First-principles data

DFT (r2SCAN) predicts that an O vacancy with added H near the interface of monoclinic HfO2(001) on amorphous SiO2 (0.2 Å into the monoclinic HfO2 from interface 1) (remark: one site in one model; the defect moves or rebonds away from this site; the passivant doesn't stay bonded at the defect; includes a wider rearrangement of the stack; its depth differs with its charge; not checked against measurements) has a binding energy (positive if bound) relative to interstitial H 3.2 Å into the amorphous SiO2 (Fermi level at the VBM of monoclinic HfO2) of -0.16 eV and a binding energy (positive if bound) relative to interstitial H 3.2 Å into the amorphous SiO2 (Fermi level at mid-gap of monoclinic HfO2) of -0.16 eV.